- aqueous conversion of [VO(OH)(H2O)4]⁺ (distorted octahedral, doublet) to [VO(OH)(H2O)3]⁺ (trigonal bipyramidal, doublet), balanced by liquid water: PBE0-D3(BJ)/SMD//B3LYP-D4 with no outer waters (remark: not checked against measurements) standard Gibbs energy change at 25 °C -4.4 kJ/mol
- an isolated pair of neutral Ge and Kr atoms, lowest electronic state found, relative to the separate atoms: scalar-relativistic r2SCAN (remark: not checked against measurements) interaction energy (0.6 Å apart) 1051.7 eV, interaction energy (0.7 Å apart) 584.4 eV, interaction energy (0.8 Å apart) 341.9 eV, interaction energy (0.9 Å apart) 212.5 eV, interaction energy (1 Å apart) 138.3 eV, interaction energy (1.1 Å apart) 92.49 eV
- zinc-blende GeSi [F-43m], interstitial Zn: hybrid DFT (HSE06) (remark: a lower state may be missing; a further charge may be stable; a charge may not be stable; this method missed its lab check) highest stable charge 2 e
- Al1 Lu1 Pd1 [P6̄2m, No. 189]: DFT (r2SCAN) (remark: not checked against measurements; the lattice has imaginary phonons at 295 K in one or more functionals) share of the projected density of states at the Fermi level (Al s orbitals) 2 %, share of the projected density of states at the Fermi level (Al p orbitals) 32 %
- polar o-HfO₂ co-doped on the cation sublattice with Y (3.12%) and Nb (3.12%), stress-free, one quasi-random Hf30YNbO64 cell, uniform polarization reversal through the tetragonal structure: HSE06 on r2SCAN+rVV10 geometries (remark: not checked against measurements) switching barrier 68.7 meV per formula unit
- reaction tmeda* → CH3N(CH3)CH2CHN(CH3)CH3* + H* on Al/Ni-terminated NiAl(110), tmeda: tetramethylethylenediamine: RPBE//rev-vdW-DF2 (remark: not checked against measurements) reaction energy (each species adsorbed separately) 0.49 eV
- m-zirconium(IV) oxide, vacancy–vacancy complex (V_O–V_O), charge +1, spin 1/2, on the O site with 4 Zr at a mean 2.21 Å and the O site with 3 Zr at a mean 2.09 Å, about C1 symmetry, nucleus: Zr with 6 O at 2.03 to 2.26 Å, with the most spin: PBEsol on HSE06 geometries (remark: hardly checked against measurements for such a metal; much of the isotropic part may be the PAW potential's error; the isotropic part is numerically unsure by about 3 MHz; the orbital term is left out, and may be large; the isotropic part lacks core polarization) isotropic ⁹¹Zr hyperfine coupling a -69.5 MHz
- a free-standing (110) film of 5 cation layers cut from tetragonal (P42/nmc) Hf0.5Zr0.5O2, indexed on a 3.6 × 3.6 × 5.2 Å cell, Hf and Zr in alternate planes, bare: HSE06 on r2SCAN+rVV10 geometries (remark: not checked against measurements) energy of the crystal that it was cut from relative to the bulk monoclinic (P21/c) phase 124.8 meV per cation
- PH₂ + H⁺ + 2e⁻ channel in the electron ionization of gas-phase PH₃: PBE0-D3(BJ)//ωB97X-D3(BJ) (remark: not checked against measurements) thermochemical threshold energy at 0 K 17.00 eV
- titanium disilicide (TiSi₂) [Fddd, No. 70], interstitial Rh diffusion, axes a < b < c: PBEsol on r2SCAN geometries (remark: not checked against measurements) migration barrier (in all three dimensions) 1.00 eV, solution energy at the highest saddle (against bulk Rh) 2.78 eV
- gaseous ZrCl(OEt), name: chloro(ethoxo)zirconium: PBE0-D3(BJ)//ωB97X-D3(BJ) (remark: not checked against measurements) anion vertical detachment energy 0.93 eV
- low-density a-InGaZnO₄ (ρ = 4.75 g/cm³), O atom (bonded to 1 In, 1 Ga and 1 Zn at 1.80 to 2.06 Å), defect-free, quenched sample 4: LAK on r2SCAN geometries (remark: such values missed their lab check; a learned potential made the glass) quadrupole coupling C_Q of ¹⁷O 3.97 MHz
- β-tungsten monoboride: RPBE (remark: not checked against measurements) squared Drude plasma energy (along a) 41.6 eV², squared Drude plasma energy (along b) 50.6 eV², squared Drude plasma energy (along c) 61.5 eV²
- InMe3 adsorbed on Si(100)-(2×1), with one H on each dimer atom, coverage 0.85 per nm², intact: r2SCAN+rVV10 (remark: at best metastable, as a reacted form is lower in r2SCAN+rVV10) deformation energy of the surface 0.02 eV, deformation energy of the adsorbate 0.01 eV, interaction energy of the deformed adsorbate and surface -0.53 eV, nonlocal dispersion term of the adsorption energy -0.31 eV
- TiN(100) (clean surface), reaction SiMe3(NMe2) → C5H14NSi* + H* (by C-H scission, with the H going to the surface's N; SiMe3(NMe2) = (dimethylamino)trimethylsilane), 1.16 nm² cell: r2SCAN+rVV10 (remark: this method missed its lab check on barriers) activation barrier (from the adsorbed state) 1.10 eV, transition-state energy (relative to the separated reactants) -0.11 eV
- Ge1 Ni2 Sr1 [P6₃/mmc, No. 194]: r2SCAN + spin-orbit coupling + Boltzmann transport (remark: the same calculation in r2SCAN missed its lab check) electron mean free path at 295 K, as ρλ over the phonon-limited resistivity (along a) 9.40 nm, electron mean free path at 295 K, as ρλ over the phonon-limited resistivity (along c) 7.72 nm, current-weighted electron mean free path at 295 K (along a) 9.64 nm, current-weighted electron mean free path at 295 K (along c) 9.96 nm
- gallium zinc oxide (amorphous, 2 Ga per 1 Zn), O atom (bonded to 3 Ga; 3.45 Å from the defect) at interstitial H (charge -1; as a hydroxyl; nearest metals Ga at 2.4 Å, Zn at 2.4 Å, Ga at 2.7 Å, Ga at 2.9 Å and Ga at 2.9 Å): HSE06 on r2SCAN geometries (remark: such values missed their lab check; a learned potential made the glass; metals trap two of the electrons, and in HSE06 such forms are almost never as stable as charge +1; includes a lasting rearrangement of the glass) quadrupole coupling C_Q of ¹⁷O 5.67 MHz
- abstraction reaction MoOCl₄ + H → MoOCl₃ + HCl in the gas phase: transition-state theory with Eckart tunneling on PW6B95-D3(BJ)//ωB97X-D3(BJ) (remark: not checked against measurements) log10 of the rate constant in cm³ molecule⁻¹ s⁻¹ (100 °C, high-pressure limit) -9.7, log10 of the rate constant in cm³ molecule⁻¹ s⁻¹ (200 °C, high-pressure limit) -9.7, log10 of the rate constant in cm³ molecule⁻¹ s⁻¹ (300 °C, high-pressure limit) -9.7, log10 of the rate constant in cm³ molecule⁻¹ s⁻¹ (400 °C, high-pressure limit) -9.7
- neutral C atom interacting with a neutral Rb atom in vacuum, lowest electronic state found, spin-unrestricted: scalar-relativistic r2SCAN net number of unpaired spins (0.125 Å apart) 1, net number of unpaired spins (0.15 Å apart) 1, net number of unpaired spins (0.2 Å apart) 1, net number of unpaired spins (0.25 Å apart) 1, net number of unpaired spins (0.3 Å apart) 1, net number of unpaired spins (0.35 Å apart) 1
- gas-phase dissociation Hmmp → CH3OCH2C(CH3)OH + CH3, parent molecule: 1-methoxy-2-methyl-2-propanol: CCSD(T)//ωB97X-D3(BJ) (remark: not checked against measurements) bond dissociation energy at 0 K 3.66 eV
- (001)-oriented polar orthorhombic Hf₀.₅Zr₀.₅O₂ (space group Pca2_1) between short-circuited (110)-oriented molybdenum electrodes, 8 cation planes thick, ordered alloy, bcc Mo strained to fit the film, abrupt single-domain model, polarization counted from cubic fluorite, with 1/2 O removed for each outermost cation at its top interface, polarized away from the top interface: TASK on r2SCAN+rVV10 geometries (remark: the same calculation in HSE06 missed its lab check) electron barrier (interface that the polarization points away from) 1.78 eV, electron barrier (interface that the polarization points toward) 1.77 eV, hole barrier (interface that the polarization points away from) 3.57 eV, hole barrier (interface that the polarization points toward) 3.58 eV
- gas-phase dissociative electron attachment e⁻ + TaCl2(NMe2) → TaCl2⁻ + NMe2: r2SCAN-D4//ωB97X-D3(BJ) (remark: not checked against measurements; a ground state's spin is unsure) thermochemical threshold energy at 0 K 2.71 eV
- CHC on the Co/Si-terminated CoSi(100) surface at an initial Si adatom coverage of 15.4 nm⁻², 1.17 nm² cell: rev-vdW-DF2 (remark: this method missed its lab check on clean surfaces; the surface itself rearranges) formation energy (against CH4(g) and H2(g)) 2.60 eV, change in adsorption energy from the clean surface (positive if weaker) -0.67 eV
- Cu(111) (clean surface), reaction RuCp2 → C10H9Ru* + H* (by C-H scission; RuCp2 = bis(cyclopentadienyl)ruthenium) at a full inhibitor layer of ethanol (bound by EtOH → C2H5O* + ½ H2; 4.7 per nm²), less one molecule per cell,, 1.48 nm² cell: rev-vdW-DF2//r2SCAN+rVV10 (remark: not checked against measurements; the inhibitors move aside, over an unknown barrier) reaction energy (from the separated reactants to the adsorbed products) 0.32 eV
- gaseous Bi(SH)⁺, cation of: (sulfanyl)bismuth: ωB97M-V//ωB97X-D3(BJ) ground-state spin multiplicity 2
- methyl-terminated OSG (SiCOH) with Me/Si ≈ 0.67 (Si₂₇C₁₈O₄₅H₅₄ cell), reaction Si-O + HF → Si-F + H-O of one molecule with one Si-O bond, at one 1.64 Å bond picked for a low product, with the attacked Si bonded to 3 O and 1 C, and the leaving O to 2 Si at an angle of 134° to the bond, at the transition state: r2SCAN+rVV10 (remark: the glass is a bond-switching model) Bader charge of the attacked Si 3.14 e, Bader charge of the leaving O -1.57 e, Bader charge of the molecule's F -0.81 e, Bader charge of the transferred H 0.69 e
- near-interface Ga dangling bond backed by three N, Si₃N₄ on the polar faces of GaN, 0.6 Å into the GaN from interface 1, the Ga face, (0001), of GaN against Si3N4, total charge 0, reaction: Ga• + H2 → Ga-H + H: DFT (r2SCAN) (remark: one path at one site in one model; a route with other bond changes is lower; the released atom ends up bonded, not free; an end point may not be fully relaxed; only H's modes are counted; not checked against measurements) zero-point correction to the forward barrier (with hydrogen) -0.111 eV, zero-point correction to the forward barrier (with deuterium) -0.078 eV, zero-point correction to the reverse barrier (with hydrogen) -0.115 eV, zero-point correction to the reverse barrier (with deuterium) -0.081 eV, zero-point correction to the reaction energy (with hydrogen) 0.005 eV, zero-point correction to the reaction energy (with deuterium) 0.003 eV
- alpha-aluminum(III) oxide, F interstitial (Fᵢ), charge -1, no free-carrier scattering, 1e20 defects/cm³: r2SCAN + T-matrix and Boltzmann transport (remark: this method missed its lab check on dopants that give free carriers; the defect's scattering is probably a little low) lattice thermal conductivity at 300 K (perpendicular to c) 32.4 W/(m K), lattice thermal conductivity at 300 K (along c) 34.0 W/(m K)
- dissociative electron attachment to gas-phase ReOCl yielding ReO⁻ + Cl: B2GP-PLYP-D3(BJ)//ωB97X-D3(BJ) (remark: not checked against measurements) thermochemical threshold energy at 0 K 3.34 eV
- V_O+2H complex in a-InZnO (In:Zn = 1:3): hybrid DFT (HSE06) (remark: a learned potential made the glass; not checked against measurements; in r2SCAN it would probably ionise first at some sites; a larger cell would probably lower r2SCAN's barrier at most sites) standard deviation over sites of the lowest single-hop barrier (charge 0, from two H on metals to H2) 0.41 eV
- reaction Ru(CH2CHCHCH2)(PhEt)(g) + 2 N2H4(g) → Ru(s) + PhEt(g) + 4 HCN(g) + 5 H2(g), PhEt: ethylbenzene: ωB97M-V with measured sublimation enthalpies (remark: this method missed its lab check) reaction enthalpy at 298 K 1.78 eV
- gas-phase reaction Ru(PhEt)(chd) → Ru(PhEt) + chd, PhEt: ethylbenzene, chd: 1,3-cyclohexadiene: a collision-limit estimate on r2SCAN-D4//PBE0-D3(BJ) (remark: not checked against measurements) log10 of an upper bound on the high-pressure rate constant in s⁻¹ (200 °C) -19.1, log10 of an upper bound on the high-pressure rate constant in s⁻¹ (300 °C) -12.1, log10 of an upper bound on the high-pressure rate constant in s⁻¹ (400 °C) -7.3